First-principles data

According to r2SCAN meta-GGA, a-Se-S-Ge (10 at.% S and 9 at.% Ge, balance Se) (remark: a learned potential made the glass) has a static dielectric constant of 8.054.

At the r²SCAN+rVV10 level, a-Ge-Te-As-Sb (31 at.% Te, 17 at.% As and 10 at.% Sb, balance Ge) (remark: a learned potential made the glass; this method failed its lab check; its conductivities tend to be low) shows a Allen-Feldman thermal conductivity (600 K) of 0.173 W/(m K).

According to r2SCAN meta-GGA, Nb_Si in a-SiO₂ (mean over sites, Fermi level at the valence band's top, against bcc Nb and Si) (remark: the same calculation in HSE06 failed its lab check; a learned potential made the glass) has a formation energy (charge +1) of -1.07 eV, a formation energy (charge 0) of 2.35 eV and a formation energy (charge -1) of 7.77 eV.

At the HSE06 hybrid DFT level, Os on Hf's site in amorphous Hf2Si2O5N2 (mean over sites) (remark: this method missed its lab check in oxides; a learned potential made the glass) shows a vertical level above valence band (charge +2 to +1) of 2.13 eV, a vertical level below conduction band (charge +2 to +1) of 2.26 eV, a vertical level above valence band (charge +1 to 0) of 2.88 eV, a vertical level below conduction band (charge +1 to 0) of 1.51 eV, a vertical level above valence band (charge 0 to +1) of 0.89 eV and a vertical level below conduction band (charge 0 to +1) of 3.49 eV.